First-principles data

With BLYP, we obtain for rhombohedral Cu$_{2}$Ir$_{3}$ (R$\bar{3}$m, no. 166) a mean density of states in a window of roughly ±0.2 eV centred on E$_{F}$ of 0.948 states/eV per atom.
With vdW-DF2, we obtain for the La$_{\mathrm{Ru}}$[0] defect in tetragonal RuNiLaGe$_{2}$ (I$\bar{4}$m2, no. 119) (25-atom cell, from the pure elements) (remark: doubtful: it includes the strain energy of another functional's geometry) a formation enthalpy of 3.0 eV.
With HSE06, we obtain for a (110) slab of tetragonal PdPt$_{4}$Fe$_{5}$ (P4/mmm, no. 123) (5.7 Å film) a computed band gap of 0.0 eV.
Calculations on trigonal Co$_{2}$YP$_{2}$ (P$\bar{3}$m1, no. 164) with HSE06 yield a mean density of states in a window of roughly ±0.4 eV centred on E$_{F}$ of 0.454 states/eV per atom.
With r2SCAN, we obtain for tetragonal CuPtZr$_{4}$ (P4/mmm, no. 123) a unit-cell parameter a of 3.307 angstrom, a unit cell dimension c of 10.84 angstrom, a theoretical density of 8.739 g/cm3, an average nearest-neighbor distance ⟨d$_{NN}$⟩ of 2.876 angstrom and a shortest interatomic contact of 2.875 angstrom.
Calculations on a (001) slab of tetragonal Sn$_{6}$Co$_{4}$Y (I$\bar{4}$2m, no. 121) (13.9 Å film) with r2SCAN yield a workfunction of 4.8 eV.
Calculations on the N$_{\mathrm{O}}$ defect in orthorhombic MgHOF (Pnma, no. 62) (1 in 8) with LDA yield a net magnetic moment of the simulation cell (spin only) of 1 μ_B and a largest atomic spin magnetic moment of 0.730 μ_B.
Calculations on cubic nickel monoaluminide (NiAl) (P2$_{1}$3, no. 198) with PBEsol yield a mean density of states in a window of roughly ±0.4 eV centred on E$_{F}$ of 0.386 states/eV per atom.
Calculations on a film with its surfaces parallel to the (110) planes of AgAu$_{2}$Nb (about 8 Å thick, with Li for the outermost Ag) with SOGGA yield a workfunction of 4.2 eV.
Calculations on the Zr$_{\mathrm{Hf}}$ defect in tetragonal NiTiHfSi$_{2}$ (I$\bar{4}$m2, no. 119) (1 in 5) with PBEsol yield a computed energy gap between occupied and unoccupied states of 0.000 eV.
With PBEsol, we obtain for the Si$_{\mathrm{Pd}}$[0] defect in monoclinic Pd$_{4}$Hf$_{3}$Ge$_{2}$Si$_{2}$ (C2/m, no. 12) (33-atom cell) a mean density of states in a window of roughly ±0.4 eV centred on E$_{F}$ of 0.392 states/eV per atom.
With r2SCAN, we obtain for a (110) slab of tetragonal AuCa$_{2}$Sr (P4mm, no. 99) (10.6 Å film) an E$_{surf}$ of 0.5 J/m^2.